First-principles data

| crystal | system | functional | remark | result |
|---|---|---|---|---|
| methylated a-SiO2 (SiOCH model) with 2.8 Si-CH3 and 1.4 OH per nm² | chlorotrimethylsilane adsorbed, 1.45 nm² cell | HSE06-D3(BJ)//r2SCAN+rVV10 | not checked against measurements; one patch of a glass that a learned potential made; the slab may have a lower form | adsorption energy for molecular (undissociated) adsorption, negative if favourable -0.73 eV |
| reaction AsHBr2(g) → AsHBr(g) + Br(g) | - | ωB97M-V//ωB97X-D3(BJ) | not checked against measurements | bond cleavage energy at 0 K 2.49 eV |
| gas-phase reaction BiI3 → BiI2 + I | - | a collision-limit estimate on CCSD(T)//PBE0-D3(BJ) | not checked against measurements | upper-limit estimate of log10(k∞ / s⁻¹) at T = 200 °C -2.9; upper-limit estimate of log10(k∞ / s⁻¹) at T = 300 °C 0.6; upper-limit estimate of log10(k∞ / s⁻¹) at T = 400 °C 3.1 |
| surface-bound SiClF3 on (10-11)-oriented hexagonal MoSi2 with silicon termination | - | RPBE//rev-vdW-DF2 | the same calculation in rev-vdW-DF2 missed its lab check | adsorption energy, with more negative values meaning stronger binding 0.12 eV; formation energy w.r.t. HF(g) + SiH4(g) + HCl(g) + H2(g) -4.04 eV |
| amorphous Al2O3 with 7.2 OH per nm² | reaction O-[C3H9Si]* + MoOF4 → O-MoOF3* + [C3H9Si]F at a full inhibitor layer of (dimethylamino)trimethylsilane (bound by SiMe3(NMe2) + H* → SiC3H9* + C2H7N; 2.7 per nm²), less one molecule per cell,, 1.11 nm² cell | HSE06-D3(BJ)//r2SCAN+rVV10 | not checked against measurements; an unconfirmed saddle; one patch of a glass that a learned potential made; the slab has a lower form | TS energy relative to separated reactants -0.34 eV; ΔE‡ (from the adsorbed state) 1.13 eV |
| CH2C(CH2)NH adsorbed on Al-terminated θ-CuAl2(001) | - | RPBE//rev-vdW-DF2 | the same calculation in rev-vdW-DF2 missed its lab check; the surface itself rearranges | formation energy relative to CH4(g), NH3(g) and H2(g) 2.84 eV |
| c-diindium trioxide | N_{i} center, in its lowest form at each charge | HSE06 | not checked against measurements | trap level Et − Ev (3+/2+) 0.99 eV; pressure coefficient of ε(+3/+2) − EV -32 meV/GPa; d(EC − ET)/dp, +3/+2 level 69 meV/GPa |
| gas-phase ion-pair formation e⁻ + HfCpMe → HfMe⁺ + Cp⁻ + e⁻ | - | r2SCAN-D4//ωB97X-D3(BJ) | not checked against measurements | thermodynamic threshold (T = 0 K) 8.98 eV |